Simulation summary

- aqueous cleavage of the Zn-O bond of Zn(OH)(H2O)2-OGa(OH)2(H2O) (a cluster model of an oxide of In, Ga, Zn or Sn, such as IGZO or ITO) by water, extra explicit H2O: 3, medium: pure water, reaction: hydrolysis: ωB97M-V/C-PCM//B3LYP-D4 (remark: this method missed its lab check; includes the metal's uptake of water; the metal may hold too few waters; forms with a further bridge, which can be much lower, were left out) relative Gibbs energy of the pre-reactive complex (25 °C, separated reactants as zero) -9.7 kJ/mol, G(TS) − ΣG(isolated reactants) for Zn–O bond cleavage at 25 °C 28.6 kJ/mol, relative Gibbs energy of the post-reaction complex (25 °C, separated reactants as zero) 3.3 kJ/mol
- the Al adatom on Al-terminated θ-CuAl2(211), ideal cut, lowest-energy termination: r²SCAN (remark: not checked against measurements; this ideal face wouldn't be stable in equilibrium) attempt frequency ν_0 (Vineyard) along [-111] 58 THz, magnitude of the imaginary frequency at the saddle point, along [-111] 1.8 THz